DFT results

We ran r²SCAN on YMnFeSi₂ (I4̄m2) and found that its magnetic moment is 0.57 μB per atom.
When the (110) surface of Co4ZnGa3 (P4/mmm) (6.0 Å film) is calculated with GGA-PBEsol, the density of states within about 0.2 eV of the Fermi level is 1.144 states/eV per atom, the spin polarisation near the Fermi level is -50.88 % and the largest spin moment on one atom is 0.663 μB.
When Ca₄Bi₄O₈IBr₂Cl (P1) is calculated with GGA-PBEsol, the formation energy is -2.03 eV per atom.
When Bi substituting for Sb in Sc2SbSe (P-6m2) (1 in 12) is calculated with DFT-LDA (remark: doubtful: it includes the strain energy of another functional's geometry), the substitution energy is 0.64 eV.
We ran GGA-PBEsol on manganese diantimonide(001) (Pa3̄) (9.7 Å slab) and found that its surface energy is 0.31 J/m².
When YPt₂In(010) (P2₁/m) (6.5 Å slab) is calculated with r²SCAN, the computed band gap is 0.00 eV.
We ran TASK on the (0001) surface of Fe2Co2Al (R-3m) (8.3 Å film) and found that its density of states within about 0.2 eV of the Fermi level is 0.620 states/eV per atom, its spin polarisation near the Fermi level is -53.96 % and its largest spin moment on one atom is 3.145 μB.
When HfGe₂BiO₈(100) (I4̄m2) (6.8 Å slab) is calculated with HSEsol, the computed band gap is 0.00 eV.
We ran r²SCAN on a neutral vacant potassium site (Va_K) in KCuS (P6₃/mmc) (24-site supercell, all Δμ = 0 relative to the elemental phases) and found that its formation energy is 1.74 eV.
We ran TM on chromium replacing tantalum (Cr_Ta) in double perovskite strontium aluminum tantalate (Fm3̄m) (substituted fraction x = 1/4) (remark: doubtful: it includes the strain energy of another functional's geometry) and found that its substitution energy is 5.17 eV.
When indium replacing vanadium (In_V) (site 3 of 3) in pentavanadium octasulfide (C2/m) (substituted fraction x = 1/10) is calculated with GGA-PBEsol, the substitution energy is 2.81 eV.
We ran r²SCAN on ScVO₃ (Pnma) and found that its volume is 10.2 Å³ per atom.